Computed values

Mo6NiS8 (R-3), at 12 GPa by PBEsol → total magnetic moment per atom 0.00 μ_B/atom
triclinic Fe<sub>2</sub>MnMg<sub>2</sub>O<sub>5</sub> (P1) by PBE+U → total magnetic moment per atom 0.00 μ_B/atom
trigonal CuAgIrPt (P3m1) by LDA (remark: doubtful) → total magnetic moment per atom 0.00 μ_B/atom
tetragonal PbRuSr<sub>2</sub>O<sub>6</sub> (P4/mmm) by PBEsol (remark: doubtful) → total magnetic moment per atom 0.27 μ_B/atom
orthorhombic PtCoFe<sub>2</sub> (Cmcm) by LDA → total magnetic moment per atom 1.82 μ_B/atom
monoclinic Fe<sub>3</sub>SrGe<sub>4</sub>O<sub>12</sub> (C2) by PBE+U → total magnetic moment per atom 0.20 μ_B/atom
tetragonal NiRu (P4/mmm), on the lattice of RuIr by PBEsol → total magnetic moment per atom 0.00 μ_B/atom
orthorhombic TaTiO<sub>4</sub> (Cmmm), -1% biaxial strain in the (100) plane by PBEsol → total magnetic moment per atom 0.04 μ_B/atom
bracewellite (HCrO<sub>2</sub>) by HSE06 → total magnetic moment per atom 0.75 μ_B/atom
Fe3PdNi2 (C2/m), +2% biaxial strain in the (001) plane, other dimensions held by PBEsol → total magnetic moment per atom 1.61 μ_B/atom
trigonal V<sub>3</sub>Ni<sub>2</sub>Ba<sub>5</sub>O<sub>14</sub> (P-3m1) by r2SCAN → total magnetic moment per atom 0.21 μ_B/atom
monoclinic Sn<sub>3</sub>VS<sub>8</sub> (P2/m), -1.5% uniaxial strain along [100] by PBE+D3(BJ) → total magnetic moment per atom 0.06 μ_B/atom